| Compound | Symmetry | Case | Theory | Remark | Surface energy [J m⁻²] |
|---|---|---|---|---|---|
| PbSbAsO6 | P312 | (11-20) surface, 10.3 Å film | MACE-MPA-0 (machine-learned potential) | - | 0.70 |
| (010)-oriented TiPdSi₂ surface | #11 | 3.5-Å-thick slab | PET-MAD-S 1.6 (machine-learned potential) | - | 1.33 |
| FeNiB2 | Pmc21 | (010) surface, 7.8 Å film | DFT-r2SCAN | doubtful: it includes the strain energy of another functional's geometry | 2.94 |
| (010)-oriented orthorhombic PbF₂ surface | - | 5.8-Å-thick slab | RPBE | doubtful: it includes the strain energy of another functional's geometry | 0.17 |